Computed values

Formula & Space group & System & Functional & Remark & Result \\
\hline
Ag4 Au5 Bi1 & P3m1, No. 156 & - & MS-PBEl & - & mean density of states in a window of roughly ±0.2 eV centred on EF 0.296 states/eV per atom \\
Pd1 Pt5 Ta4 & P4/mmm, No. 123 & [100] axis strained uniaxially by +4.5% & r²SCAN+rVV10 & doubtful & strain energy Es 25.75 meV/atom \\
Cr1 F6 Ni1 & R-3, No. 148 & -1% (0001) biaxial strain & r²SCAN+rVV10 & - & calculated lowest direct band-gap energy E_dir 0.488 eV \\
Re3 Ta5 & P4/mmm, No. 123 & - & PET-OMat-S (machine-learned potential) & - & VRH shear modulus G 123.3 GPa; VRH Young's modulus 318.5 GPa; C11 428.9 GPa; C12 171.1 GPa; C13 175.9 GPa; C33 386.2 GPa \\